First-principles data

Ca4Nb2O9 [No. 176] / DFT-r2SCAN / E_f -3.23 eV/atom
VTa3CN3 [No. 156] / DFT-HSE06 / E_f -1.01 eV/atom
Ta2ZrC2Si [No. 107] / r2SCAN+SOC / E_f -0.42 eV/atom
ScNiCoIn [F-43m] / DFT-PBEsol / E_f -0.35 eV/atom
Ca8LiPd3 [P422] / DFT-PBEsol / E_f -0.36 eV/atom
YSeF [No. 194] / DFT-r2SCAN / E_f -3.19 eV/atom
CaNiSn2Ge [No. 107] / DFT-r2SCAN / E_f -0.39 eV/atom
CsAgSi2 [No. 131] / DFT-r2SCAN / E_f 0.50 eV/atom
ordered ZnSe0.2Te0.8 [No. 119] / DFT-PBEsol / E_f -0.44 eV/atom
La3YLu2Se3S3 [No. 8] / r2SCAN+SOC / E_f -2.21 eV/atom
Ta2Pd [No. 129] / rMS-RPBEl (remark: doubtful: it includes the strain energy of another functional's geometry) / E_f -0.27 eV/atom
C40 VSi2 / RPA@r2SCAN / E_f -0.40 eV/atom; vs expt.: formation enthalpy = -30 kcal/mol (298 K)